gallium-doped Hf0.5Zr0.5O2, monoclinic P21/c polymorph, 6.25% cation-site substitution, 1.56% of O sites vacant as compensation, in-plane cell vectors of the polar phase's (001) plane scaled by 0% biaxial strain, own orientation of lowest energy, one special quasi-random Hf15Zr15Ga2O63 cell
functional: r2SCAN+rVV10
mean Z* of Ga: 3.50 e
mean Z* of Hf: 5.13 e
mean Z* of Zr: 5.22 e
mean Z* of O: -2.58 e

wurtzite-type GaN with scandium substituted on 33.3% of the cation sites, (0001) film, 0% biaxial strain, one Ga32Sc16N48 SQS
functional: r2SCAN+rVV10
average Born dynamical charge of Ga transverse to the c axis: 2.71 e
average Born effective charge of Ga, ∥ c: 2.81 e
average Born dynamical charge of Sc transverse to the c axis: 3.03 e
average Born effective charge of Sc, ∥ c: 3.29 e
average Born dynamical charge of N transverse to the c axis: -2.82 e
average Born effective charge of N, ∥ c: -2.97 e